| Compound | Space group | System | Method | Remark | Isotropic ⁹¹Zr HFCC [MHz] |
|---|---|---|---|---|---|
| zircon-type ZrSiO4 | - | H_i, charge 0, spin 1/2, about C1 symmetry, nucleus: Zr with 8 O at 2.16 to 2.34 Å and 1 H at 2.53 Å, with the most spin | HSE06 | hardly checked against measurements for such a metal; this charge is never the stable one; much of the isotropic part may be the PAW potential's error; the isotropic part is numerically unsure by about 3 MHz; the orbital term is left out, and may be large; the isotropic part lacks core polarization | 160 |
| HfZrO4 | Pc | Al on Zr's site next to Ti on Hf's site, polar orthorhombic phase, Hf and Zr in alternate (001) planes, charge 0, spin 1/2, about C1 symmetry, nucleus: Zr with 7 O at 2.03 to 2.30 Å, 3.69 Å from the atom with the most spin | r2SCAN on HSE06 geometries | a lower, rearranged state exists; the isotropic part is numerically unsure by about 3 MHz; the isotropic part lacks core polarization; in a test radical the isotropic part was over 25% off the all-electron value | 2.64 |
| monoclinic ZrO2 | - | Sr_Zr-Ta_Zr pair, charge 0, spin 1/2, about C1 symmetry, nucleus: Zr with 7 O at 2.04 to 2.24 Å, 3.13 Å from the atom with the most spin | r2SCAN on HSE06 geometries | this charge is never the stable one; the isotropic part is numerically unsure by about 3 MHz; the isotropic part lacks core polarization; in a test radical the isotropic part was over 25% off the all-electron value | 4.41 |
| AlN | - | Ti_Al-Zr_Al pair, charge -1, spin 1/2, about Cs symmetry, nucleus: Zr with 5 N at 2.09 to 2.59 Å, part of the defect and with the most spin | r2SCAN on HSE06 geometries | hardly checked against measurements for such a metal; the ground state is unsure; much of the isotropic part may be the PAW potential's error; the isotropic part is numerically unsure by about 3 MHz; the orbital term is left out, and may be large; the isotropic part lacks core polarization; in a test radical the isotropic part was over 25% off the all-electron value | 6.05 |